hydroxylated monoclinic HfO2(-111), with 2.3 terminal OH and 2.3 bridging OH per nm², reaction O-Hf(C5H5)(NMe2)2* + O3 → O-Hf(NMe2)2(C5H5O3)* (oxidant's insertion; following O-H* + HfCp(NMe2)3 → O-Hf(C5H5)(NMe2)2* + HNMe2; the grafted Hf is bonded to two O of the surface), 1.31 nm² cell
functional: r2SCAN+rVV10
C-O distance at the transition state (a bond that the reaction forms, shorter of two): 1.88 Å
C-O distance at the transition state (a bond that the reaction forms, longer of two): 2.22 Å
lower bound on the transition state's imaginary frequency: 321 cm-1